Compound; Case; Method; Remark; Result
wurtzite CdSe (P63mc) with In on 1.39% of the Cd sites (2.4×10²⁰ cm⁻³); periodic array of neutral dopants, at the undoped r2SCAN+rVV10 lattice, no spin-orbit coupling; TASK on r2SCAN geometries; not checked against measurements; "ratio of doped to pristine band group velocity at the Fermi level, with supercell folding corrected for 0.89; spectral weight of the unfolded band at the Fermi surface 75 %; In-derived fraction of the band at the Fermi level E_F 12 %; host band weight on the substitution site before doping (at the Fermi surface) 0.7 %"
AlP (F-43m) with Se on 1.56% of the P sites (3.8×10²⁰ cm⁻³); periodic array of neutral dopants, at the undoped r2SCAN lattice, no spin-orbit coupling; LAK on r2SCAN geometries; not checked against measurements; "ratio of doped to pristine band group velocity at the Fermi level, with supercell folding corrected for 1.01; spectral weight of the unfolded band at the Fermi surface 94 %; Se-derived fraction of the band at the Fermi level E_F 1.8 %; host band weight on the substitution site before doping (at the Fermi surface) 0.7 %"
2H-MoTe2 (space group P63/mmc) with Nb replacing 2% of the Mo atoms (2.6×10²⁰ cm⁻³); non-SOC calculation, bulk layered phase, ordered array of charge-neutral dopants, undoped lattice constants from r2SCAN+rVV10; r2SCAN on r2SCAN+rVV10 geometries; not checked against measurements; "ratio of doped to pristine band group velocity at the Fermi level, with supercell folding corrected for 0.95; spectral weight of the unfolded band at the Fermi surface 83 %; Nb-derived fraction of the band at the Fermi level E_F 3.8 %; host band weight on the substitution site before doping (at the Fermi surface) 1.4 %"
heavily doped CdTe (F-43m) with 6.25% substitution of Te by N ([N] = 9.0×10²⁰ cm⁻³); without spin-orbit coupling, r2SCAN+rVV10 cell size and shape kept as before doping, periodically spaced neutral dopants; LAK on r2SCAN geometries; not checked against measurements; "ratio of doped to pristine band group velocity at the Fermi level, with supercell folding corrected for 0.91; spectral weight of the unfolded band at the Fermi surface 90 %; N-derived fraction of the band at the Fermi level E_F 3.5 %; host band weight on the substitution site before doping (at the Fermi surface) 5.2 %"
2H-MoSe2 (P63/mmc) with W on 4.17% of the Mo sites (6.7×10²⁰ cm⁻³); bulk layered crystal, periodic array of neutral dopants, at the undoped r2SCAN+rVV10 lattice, no spin-orbit coupling; LAK on r2SCAN+rVV10 geometries; not checked against measurements; "doped-to-undoped conduction band velocity ratio at the filling level for one electron per dopant, corrected for supercell band folding 1.01; Bloch character of the unfolded conduction band at the filling level for one electron per dopant atom 99 %; relative W weight in conduction-band states at the one-electron-per-dopant filling level 2.0 %; projected weight of the undoped conduction band on the atom to be replaced, at the level one electron per dopant would reach 3.1 %"
GaN (P63mc) with B on 1.39% of the Ga sites (6.1×10²⁰ cm⁻³); periodic array of neutral dopants, at the undoped r2SCAN lattice, no spin-orbit coupling; r²SCAN; not checked against measurements; "doped-to-undoped conduction band velocity ratio at the filling level for one electron per dopant, corrected for supercell band folding 0.99; Bloch character of the unfolded conduction band at the filling level for one electron per dopant atom 99 %; relative B weight in conduction-band states at the one-electron-per-dopant filling level 0.3 %; projected weight of the undoped conduction band on the atom to be replaced, at the level one electron per dopant would reach 0.5 %"
R3m InGaZnO4 with 11.1% of the In atoms replaced by Te (1.4×10²¹ cm⁻³); host crystal with unmixed Ga and Zn layers at its undoped r2SCAN lattice constants, regularly spaced neutral dopants on sites with mirror symmetry only, without spin-orbit effects; TASK on r2SCAN geometries; "not checked against measurements; another form is close in energy, and other methods may prefer it"; "ratio of doped to pristine band group velocity at the Fermi level, with supercell folding corrected for 0.91; spectral weight of the unfolded band at the Fermi surface 86 %; Te-derived fraction of the band at the Fermi level E_F 5.1 %; host band weight on the substitution site before doping (at the Fermi surface) 2.8 %"
anatase TiO2 (I41/amd) with a 6.25% Ta fraction on the Ti sublattice (1.8×10²¹ cm⁻³); periodic dopants in charge state q = 0, undoped lattice parameters from r2SCAN, w/o SOC; r²SCAN; not checked against measurements; "ratio of doped to pristine band group velocity at the Fermi level, with supercell folding corrected for 1.01; spectral weight of the unfolded band at the Fermi surface 99 %; Ta-derived fraction of the band at the Fermi level E_F 2.5 %; host band weight on the substitution site before doping (at the Fermi surface) 6.0 %"
heavily doped CdTe (F-43m) with 1.56% substitution of Cd by Al ([Al] = 2.3×10²⁰ cm⁻³); without spin-orbit coupling, r2SCAN+rVV10 cell size and shape kept as before doping, periodically spaced neutral dopants; LAK on r2SCAN geometries; not checked against measurements; "ratio of doped to pristine band group velocity at the Fermi level, with supercell folding corrected for 0.99; spectral weight of the unfolded band at the Fermi surface 93 %; Al-derived fraction of the band at the Fermi level E_F 2.4 %; host band weight on the substitution site before doping (at the Fermi surface) 0.7 %"
R3m InGaZnO4 with 11.1% of the Ga atoms replaced by Sc (1.4×10²¹ cm⁻³); Ga/Zn layer-ordered crystal, periodic neutral dopants, pristine r2SCAN cell, no SOC; r²SCAN; not checked against measurements; "doped-to-undoped conduction band velocity ratio at the filling level for one electron per dopant, corrected for supercell band folding 0.99; Bloch character of the unfolded conduction band at the filling level for one electron per dopant atom 97 %; relative Sc weight in conduction-band states at the one-electron-per-dopant filling level 0.8 %; projected weight of the undoped conduction band on the atom to be replaced, at the level one electron per dopant would reach 1.8 %"
hexagonal InN (P63mc) with Ge substituting for 6.25% of the In atoms (2.0×10²¹ cm⁻³); periodic dopants in charge state q = 0, undoped lattice parameters from r2SCAN, w/o SOC; TASK on r2SCAN geometries; not checked against measurements; "ratio of doped to pristine band group velocity at the Fermi level, with supercell folding corrected for 0.99; spectral weight of the unfolded band at the Fermi surface 91 %; Ge-derived fraction of the band at the Fermi level E_F 4.1 %; host band weight on the substitution site before doping (at the Fermi surface) 2.4 %"
2H-MoS2 (space group P63/mmc) with Se replacing 2.08% of the S atoms (7.7×10²⁰ cm⁻³); non-SOC calculation, bulk layered phase, ordered array of charge-neutral dopants, undoped lattice constants from r2SCAN+rVV10; r2SCAN on r2SCAN+rVV10 geometries; not checked against measurements; "doped-to-undoped conduction band velocity ratio at the filling level for one electron per dopant, corrected for supercell band folding 1.02; Bloch character of the unfolded conduction band at the filling level for one electron per dopant atom 99 %; relative Se weight in conduction-band states at the one-electron-per-dopant filling level 0.8 %; projected weight of the undoped conduction band on the atom to be replaced, at the level one electron per dopant would reach 0.6 %"
heavily doped InSb (F-43m) with 3.12% substitution of Sb by S ([S] = 4.5×10²⁰ cm⁻³); without spin-orbit coupling, r2SCAN+rVV10 cell size and shape kept as before doping, periodically spaced neutral dopants; HSE06 on r2SCAN geometries; not checked against measurements; "ratio of doped to pristine band group velocity at the Fermi level, with supercell folding corrected for 0.99; spectral weight of the unfolded band at the Fermi surface 90 %; S-derived fraction of the band at the Fermi level E_F 3.7 %; host band weight on the substitution site before doping (at the Fermi surface) 1.5 %"
Zn2SnO4 (P4122) with W on 12.5% of the Zn sites (3.1×10²¹ cm⁻³); periodic array of neutral dopants, site beside 6 O, at the undoped r2SCAN lattice, site symmetry 2, no spin-orbit coupling; TASK on r2SCAN geometries; not checked against measurements; "ratio of doped to pristine band group velocity at the Fermi level, with supercell folding corrected for 0.93; spectral weight of the unfolded band at the Fermi surface 95 %; W-derived fraction of the band at the Fermi level E_F 2.3 %; host band weight on the substitution site before doping (at the Fermi surface) 1.6 %"